Simulation summary

## EuTc2O8 (space group P-3m1)
r²SCAN+rVV10 results
permittivity at 633 nm (ε1): 4.8
permittivity at 633 nm (ε2): 0.09

## FePdBr6 (space group C2/m)
DFT-HSE06 results
sizes of the largest moments within atomic spheres (Fe): 3.96 μB
sizes of the largest moments within atomic spheres (Pd): 0.43 μB

## K3Nb3O6(BO3)2 (space group P-62m)
DFT-r2SCAN results
hole mass (in the ab plane): 8.4 m_e
hole mass (along c): 3.5 m_e

## Cs2LiPaSe4 (space group P2/m)
r²SCAN+rVV10 shifted to the HSE06 gap results
refractive index at long wavelengths: 2.31
electronic permittivity: 5.34
refractive index at 589 nm: 2.54
birefringence at long wavelengths: 0.215
birefringence at 589 nm: 0.309
onset of direct absorption at 1 per μm: 2.45 eV

## Zr3Al (space group P63/mmc)
DFT-r2SCAN results
resistivity times mean free path along worst axis: 31.1 ×10⁻¹⁶ Ω m²

## Rb3Nd2PmS6 (space group C2/m)
r²SCAN+rVV10 results
remark: 4f levels left out
energy above hull: 0.0 meV/atom
density: 4.22 g/cm³

## K2MnBr4Cl2 (space group C2/m)
r²SCAN+U+rVV10 results
electron mass (along c): 1.1 m_e
electron mass (normal to the bc plane): 3.4 m_e
electron mass (along b): 5.4 m_e

## Sr2AcUO6 (space group P21/c)
r²SCAN+U results
volume: 17 Å³ per atom